crystal, space group, method, Debye average elastic wave velocity (vm) [km/s], maximum sound velocity over all directions [km/s], lowest elastic wave velocity along any direction [km/s], longitudinal acoustic impedance of the polycrystalline aggregate [MRayl], minimum lattice thermal conductivity at 300 K (Cahill model) [W/(m K)]
ScSn2SbS6, P1, rev-vdW-DF2, 2.28, 4.60, 1.60, 15.6, 0.51
NaFeO3, Cmcm, DFT-r2SCAN, 4.54, 8.97, 3.43, 31.0, 1.46